Calculated properties

| formula | case | theory | remark | result |
|---|---|---|---|---|
| amorphous ternary oxide containing indium and gallium in a mole ratio of 2 to 1 | Ga atom (with a share of the trapped electrons; neighbours O at 1.90, 1.97 and 1.97 Å; nearest metal In at 3.06 Å; 1.5 Å from the defect) at an O vacancy (charge 0; the missing O was bonded to 2 In and 1 Ga; nearest metals Ga at 1.5 Å, In at 1.9 Å, In at 2.4 Å, In at 3.2 Å and Ga at 3.3 Å) | HSE06 ΔSCF on r2SCAN geometries | not checked against measurements; a learned potential made the glass | Ga 2p BE shift vs. mean Ga BE of the defect-free film -0.40 eV |
| a-SiO2/a-InGaZnO4 stack | Ga atom (bonded to 4 O at 1.81 to 1.97 Å; 2.7 Å from the defect's centre; 3.0 Å into the amorphous InGaZnO4 from the interface) at an O vacancy with added Cl (charge +1; 2.5 Å into the amorphous InGaZnO4 from the interface) in a stack | HSE06 ΔSCF | atoms' shifts narrowly missed their lab check; one small model of the interface; includes a wider rearrangement of the stack | ΔE_B(Ga 2p) referenced to the average line position inside the a-InGaZnO4 layer without the defect 0.31 eV |
| amorphous ternary oxide containing indium and gallium in a mole ratio of 1 to 5 | Ga atom (with a share of the trapped electrons; neighbours O at 1.87, 1.91 and 1.94 Å; nearest metal Ga at 2.47 Å; 1.45 Å from the defect) at an O vacancy (charge 0; the missing O was bonded to 3 Ga; nearest metals Ga at 1.4 Å, Ga at 1.7 Å, Ga at 2.1 Å, Ga at 3.1 Å and Ga at 3.6 Å) | r2SCAN ΔSCF | not checked against measurements; a learned potential made the glass | Ga 2p BE shift vs. mean Ga BE of the defect-free film -0.05 eV |
| amorphous ternary oxide containing gallium and zinc in a mole ratio of 2 to 1 | Ga atom (neighbours O at 1.86, 1.90 and 1.90 Å; H at 1.55 Å; nearest metal Ga at 2.77 Å; 1.55 Å from the defect) at interstitial H (charge -1; as H on metal; nearest metals Ga at 1.5 Å, Zn at 2.4 Å, Ga at 2.5 Å, Ga at 2.9 Å and Ga at 3.3 Å) | LAK ΔSCF on r2SCAN geometries | not checked against measurements; a learned potential made the glass; usually not the lowest form at this charge; without the cell's charged background, about 0.2 eV higher per unit of positive charge | Ga 2p BE shift vs. mean Ga BE of the defect-free film -0.06 eV |
| a-Al2O3/a-In3GaZn2O8 stack | Ga atom (bonded to 4 O at 1.85 to 1.93 Å; 2.4 Å from the defect's centre; 1.2 Å into the amorphous In3GaZn2O8 from the interface) at an O vacancy (charge 0; 0.6 Å into the amorphous In3GaZn2O8 from the interface) in a stack | r2SCAN ΔSCF on HSE06 geometries | atoms' shifts narrowly missed their lab check; one small model of the interface | ΔE_B(Ga 2p) referenced to the average line position inside the a-In3GaZn2O8 layer without the defect 0.41 eV |
| HfO2 layer on the (110) surface of GaAs | Ga atom (bonded to 1 O at 2.04 Å and 3 As at 2.42 to 2.49 Å; 2.4 Å from the defect's centre; 1.1 Å into the GaAs from the interface) at an As dangling bond (backed by three Ga) (charge -1; 0.7 Å into the GaAs from the interface) in a stack | HSE06 ΔSCF | atoms' shifts narrowly missed their lab check; one small model of the interface | Ga 2p CLS vs. the same atom with the defect absent -0.56 eV |
| a-Al2O3/a-InGaZnO4 stack | Ga atom (bonded to 4 O at 1.87 to 1.92 Å; 3.3 Å from the defect's centre; 0.5 Å into the amorphous InGaZnO4 from the interface) at a Ga vacancy with added 2 H (charge +1; 2.0 Å into the amorphous InGaZnO4 from the interface) in a stack | r2SCAN ΔSCF on HSE06 geometries | atoms' shifts narrowly missed their lab check; one small model of the interface; includes a wider rearrangement of the stack | Ga 2p CLS vs. the same atom with the defect absent -0.09 eV |
| amorphous ternary oxide containing gallium and zinc in a mole ratio of 1 to 2 | Ga atom (neighbours O at 1.79, 1.82 and 1.86 Å; H at 1.68 Å; nearest metal Zn at 3.17 Å; 1.68 Å from the defect) at an O vacancy holding one H (charge +1; as H on metal; the missing O was bonded to 1 Ga and 2 Zn; nearest metals Ga at 1.8 Å, Zn at 1.9 Å, Zn at 2.4 Å, Zn at 3.3 Å and Zn at 3.4 Å) | HSE06 ΔSCF on r2SCAN geometries | not checked against measurements; a learned potential made the glass; without the cell's charged background, about 0.2 eV higher per unit of positive charge | Ga 2p BE shift vs. mean Ga BE of the defect-free film -0.12 eV |
| amorphous ternary oxide containing indium and gallium in a mole ratio of 3 to 1 | Ga atom (neighbours O at 1.84, 1.89, 1.96 and 2.04 Å; H at 1.69 Å; nearest metal In at 3.15 Å; 1.69 Å from the defect) at interstitial H (charge -1; as H on metal; nearest metals Ga at 1.7 Å, In at 2.0 Å, Ga at 2.6 Å, In at 3.6 Å and Ga at 3.7 Å) | LAK ΔSCF on r2SCAN geometries | not checked against measurements; a learned potential made the glass; usually not the lowest form at this charge; without the cell's charged background, about 0.2 eV higher per unit of positive charge | Ga 2p BE shift vs. mean Ga BE of the defect-free film -0.38 eV |
| Al2O3 on gallium-terminated (001) GaAs | Ga atom (bonded to 1 O at 2.26 Å and 2 As at 2.58 to 2.65 Å; 0.0 Å from the defect's centre; 0.2 Å into the GaAs from the interface) at a Ga dangling bond (backed by two As and one O) (charge -1; 0.2 Å into the GaAs from the interface) in a stack | HSE06 ΔSCF | atoms' shifts narrowly missed their lab check; one small model of the interface; includes a wider rearrangement of the stack | Ga 2p CLS vs. the same atom with the defect absent -0.75 eV |
| monoclinic zirconium dioxide | defect pair of chlorine incorporated on the oxygen sublattice and gallium incorporated on the zirconium sublattice, charge 0, on the O site with 3 Zr at 2.05 to 2.16 Å, atom: Ga with 5 O at 1.89 to 2.10 Å and 1 Cl at 2.31 Å, part of the defect | HSE06 ΔSCF on r2SCAN geometries | such values missed their lab check, which had only other elements | Ga 2p core-level binding energy shift relative to substitutional Ga on the Zr site in charge state -1 0.24 eV |
| pseudomorphic Al0.25Ga0.75N on GaN(0001) | Ga atom (bonded to 4 N at 1.95 to 1.96 Å; 3.4 Å from the defect's centre; 4.2 Å into the Al0.25Ga0.75N from the interface at the Ga face (0001) of GaN) (the higher in binding energy of 2 such) at interstitial H (charge +1; 5.3 Å into the Al0.25Ga0.75N from the interface at the Ga face (0001) of GaN) in a stack | HSE06 ΔSCF | atoms' shifts narrowly missed their lab check; one small model of the interface; the alloy is an ordered stand-in; includes this model's interface dipole | Ga 2p core-level shift relative to the mean binding energy inside defect-free GaN 0.43 eV |
| SiO2 layer on the (1-100) surface of GaN | Ga atom (bonded to 3 N at 1.91 to 1.95 Å; 1.9 Å from the defect's centre; 3.5 Å into the GaN from the interface) at an N vacancy (charge +1; 4.4 Å into the GaN from the interface) in a stack | HSE06 ΔSCF | atoms' shifts narrowly missed their lab check; one small model of the interface | Ga 2p core-level shift relative to the mean binding energy inside defect-free GaN 0.65 eV |
| amorphous ternary oxide containing indium and gallium in a mole ratio of 1 to 2 | Ga atom (neighbours O at 1.87, 1.87, 1.87 and 1.99 Å; H at 1.78 Å; nearest metal In at 3.00 Å; 1.78 Å from the defect) at interstitial H (charge -1; as H on metal; nearest metals Ga at 1.8 Å, In at 2.0 Å, In at 2.7 Å, Ga at 3.2 Å and In at 3.4 Å) | r2SCAN ΔSCF | not checked against measurements; a learned potential made the glass; usually not the lowest form at this charge; without the cell's charged background, about 0.2 eV higher per unit of positive charge | Ga 2p BE shift vs. mean Ga BE of the defect-free film -0.13 eV |
| a-InGaZnO (In:Ga:Zn = 1:3:2) | Ga atom (neighbours O at 1.89, 1.95, 2.01 and 2.14 Å; H at 1.58 Å; nearest metal Ga at 2.81 Å; 1.58 Å from the defect) at an O vacancy with one H 3.6 Å away (charge -1; as H on metal; the missing O was bonded to 1 Ga and 3 Zn; the metals nearest to the vacant site are Zn at 1.2 Å, Ga at 1.6 Å, Zn at 2.4 Å, Ga at 3.0 Å and Ga at 3.5 Å) | LAK ΔSCF on r2SCAN geometries | not checked against measurements; a learned potential made the glass; metals trap two of the electrons, and in HSE06 such forms are almost never as stable as charge +1; without the cell's charged background, about 0.2 eV higher per unit of positive charge | Ga 2p BE shift vs. mean Ga BE of the defect-free film -0.05 eV |
| GaN with Si3N4 films on its polar faces | Ga atom (bonded to 4 N at 1.85 to 1.99 Å; 2.5 Å from the defect's centre; 1.6 Å into the GaN from the interface at the N face (000-1) of GaN) at a Si dangling bond (backed by three N) (charge +1; 0.6 Å into the amorphous Si3N4 from the interface at the N face (000-1) of GaN) in a stack | HSE06 ΔSCF | atoms' shifts narrowly missed their lab check; one small model of the interface | Ga 2p core-level shift relative to the mean binding energy inside defect-free GaN 0.93 eV |
| low-density non-crystalline InGaZnO4 (mass density 5.53 g/cm³) | metal with a share of the trapped electrons at an O vacancy holding one H (charge -1; with two electrons trapped on metals) | HSE06 ΔSCF on r2SCAN geometries | not checked against measurements; a learned potential made the glass; without the cell's charged background, about 0.2 eV higher per unit of positive charge; some sites may ionize in a larger cell; some sites include a lasting rearrangement of the glass; most sites are probably less stable than at charge +1 | mean shift in Ga 2p core-electron binding energy (ΔCEBE) across 5 sites where the atom is gallium, measured from that element's average in the defect-free film -0.89 eV; lowest Ga 2p chemical shift from the mean gallium binding energy in the defect-free film (5 sites where the atom is gallium) -1.29 eV; highest Ga 2p core-level shift among 5 Ga sites, relative to the mean Ga 2p binding energy of the defect-free film -0.46 eV |
| β-gallium(III) oxide | defect pair of nitrogen incorporated on the oxygen sublattice and titanium incorporated on the gallium sublattice, charge 0, on the O site with 3 Ga at 1.84 to 1.94 Å and the Ga site with 6 O at 1.94 to 2.07 Å, atom: Ga with 1 N at 1.85 Å and 3 O at 1.85 to 1.88 Å, 1.9 Å from the defect | HSE06 ΔSCF on r2SCAN geometries | such values missed their lab check, which had only other elements | Ga 2p BE shift referenced to the same crystallographic site in the pristine host -0.41 eV; Ga 2p binding energy minus its site-averaged value in the defect-free lattice -0.36 eV |
| a-InGaZnO (In:Ga:Zn = 3:2:1) | Ga atom (with a share of the trapped electrons; neighbours O at 1.90 and 1.90 Å; nearest metal Zn at 2.55 Å; 2.42 Å from the defect) at an O vacancy holding one H (charge -1; as H on metal; the missing O was bonded to 2 In and 1 Ga; nearest metals In at 1.9 Å, In at 2.1 Å, Ga at 2.4 Å, Ga at 3.3 Å and Ga at 3.4 Å) | HSE06 ΔSCF on r2SCAN geometries | not checked against measurements; a learned potential made the glass; it may ionize in a larger cell; metals trap two of the electrons, and in HSE06 such forms are almost never as stable as charge +1; without the cell's charged background, about 0.2 eV higher per unit of positive charge | Ga 2p BE shift vs. mean Ga BE of the defect-free film -0.44 eV |
| a-InGaZnO (In:Ga:Zn = 1:2:1) | nearest metal to an H on metal at an O vacancy holding two H (charge 0) | HSE06 ΔSCF on r2SCAN geometries | not checked against measurements; a learned potential made the glass; some sites include a lasting rearrangement of the glass | mean shift in Ga 2p core-electron binding energy (ΔCEBE) across 9 sites where the atom is gallium, measured from that element's average in the defect-free film -0.08 eV; lowest Ga 2p chemical shift from the mean gallium binding energy in the defect-free film (9 sites where the atom is gallium) -0.44 eV; highest Ga 2p core-level shift among 9 Ga sites, relative to the mean Ga 2p binding energy of the defect-free film 0.28 eV; 1σ of the Ga 2p CLS (N = 9 sites with Ga as that atom) 0.24 eV; relative Ga 2p binding energy (Ga mean in the defect-free film set to zero), mean across the 5 sites with 3 O + 1 H coordination -0.02 eV; relative Ga 2p binding energy (Ga mean in the defect-free film set to zero), mean across the 4 sites with 4 O + 1 H coordination -0.16 eV |
| amorphous ternary oxide containing gallium and zinc in a mole ratio of 1 to 1 | Ga atom (with a share of the trapped electrons; neighbours O at 1.87, 1.91 and 1.93 Å; nearest metal Ga at 2.49 Å; 2.54 Å from the defect) at interstitial H (charge -1; as a hydroxyl; nearest metals Ga at 2.5 Å, Zn at 2.6 Å, Zn at 2.8 Å, Zn at 2.8 Å and Ga at 3.1 Å) | LAK ΔSCF on r2SCAN geometries | not checked against measurements; a learned potential made the glass; metals trap two of the electrons; includes a lasting rearrangement of the glass; without the cell's charged background, about 0.2 eV higher per unit of positive charge | Ga 2p BE shift vs. mean Ga BE of the defect-free film -0.51 eV |
| amorphous In-Ga-Zn oxide (In:Ga:Zn = 2:3:1) | Ga atom (with a share of the trapped electrons; neighbours O at 1.87, 1.91 and 1.94 Å; nearest metal Ga at 2.39 Å; 4.64 Å from the defect) at interstitial H (charge -1; as a hydroxyl; nearest metals Ga at 2.3 Å, Zn at 2.5 Å, In at 2.6 Å, Ga at 3.1 Å and In at 3.1 Å) | HSE06 ΔSCF on r2SCAN geometries | not checked against measurements; a learned potential made the glass; metals trap two of the electrons, and in HSE06 such forms are almost never as stable as charge +1; includes a lasting rearrangement of the glass; without the cell's charged background, about 0.2 eV higher per unit of positive charge | Ga 2p BE shift vs. mean Ga BE of the defect-free film -0.31 eV |
| a-InGaZnO (In:Ga:Zn = 1:4:1) | Ga atom (neighbours O at 1.83, 1.83, 1.85 and 1.89 Å; nearest metal Zn at 2.96 Å), non-defective cell, melt-quench realization 4 | LAK ΔSCF on r2SCAN geometries | not checked against measurements; a learned potential made the glass | Ga 2p BE shift vs. mean Ga BE of the defect-free film -0.36 eV |
| gallium nitride | rhenium incorporated on the gallium sublattice, charge +4, atom: Ga with 4 N at 1.90 to 2.14 Å, 3.3 Å from the defect | r2SCAN ΔSCF | such values missed their lab check, which had only other elements | Ga 2p XPS chemical shift relative to the defect-free host 1.79 eV; Ga 2p BE shift due to initial-state effects, relative to the perfect lattice 1.85 eV; core-hole screening component of the gallium 2p XPS chemical shift vs. the defect-free crystal -0.06 eV |